4-atom Al cluster on TiN(111) terminated by a complete NH layer at the positions of the next N layer, no reaction with the surface
functional: DFT (PBEsol)
remark: the same calculation in r2SCAN+rVV10 missed its lab check; an idealized termination
energy of the heaped or upright form less the flat-lying form: -0.40 eV

pristine (001) facet of monoclinic-phase HfO2, ordered monolayer of the thiol C2H6S (R-SH → RS* + H*, R = ethyl, H* on a surface anion), areal density 2.53 nm⁻², 2-molecule supercell
functional: rev-vdW-DF2
mean number of surface anchoring bonds: 2 per molecule
mean d(S_mol–Hf_surf): 2.71 angstrom

Ir(111), with a quarter layer of O in fcc hollows (2×2), Si atom (in C4H12NSi; bonded to N and 2 C, and to O of the surface) of reacted SiMe3(NMe2) (split into C4H12NSi (on Ir and O) and CH3 (on O)), coverage 0.98 per nm²
functional: RPBE ΔSCF on r2SCAN+rVV10 geometries
remark: not checked against measurements; other products may be lower
core-level Si 2p3/2 binding-energy shift (relative to Si bonded to N and 3 C in gaseous SiMe3(NMe2), after adding the adsorbate-free surface's work function): 1.34 eV

monoclinic P21/c Hf0.5Zr0.5O2 with 12.5% cation-site Y doping and 3.12% of O sites vacant for charge compensation, zero external stress, random alloy modelled by one Hf14Zr14Y4O62 SQS
functional: hybrid DFT (HSE06)
remark: not checked against measurements
calculated energy band gap (counting any defect levels): 5.21 eV